DFT results

A substitutional Rh impurity at the Si site (Rh_Si) in β-Si3N4 (net spin 0 μB at charge -3 and 1 μB at charge -4) was studied in HISS (remark: one charge is never the lowest (negative U); the spin is unsure; an unsure charge correction), where its mass-weighted displacement ΔQ between charge states -3 and -4 equals 2.65 amu^½ Å and its maximum displacement of any atom between the q = -3 and q = -4 geometries equals 0.23 angstrom.
Within HISS, interstitial Ru in monoclinic HfO2 (P21/c) (net spin 1 μB at charge -1 and 0 μB at charge -2) (remark: one charge is never the lowest (negative U)) is found to have a mass-weighted displacement ΔQ between charge states -1 and -2 of 2.66 amu^½ Å and a maximum displacement of any atom between the q = -1 and q = -2 geometries of 0.18 angstrom.